aqueous [Au(C3H3N2)2]⁻ (linear, singlet, ligand bound by 2 ring N; ligand, in any protonation state: imidazole) was studied in B3LYP-D4/C-PCM with 12 explicit outer waters, where its mean length of the bonds between Au and the ligand's endocyclic N equals 2.025 Å, its number of hydrogen bonds accepted from the solute by outer-shell water molecules equals 0.00 and its H-bond count with outer waters (solute as acceptor) equals 3.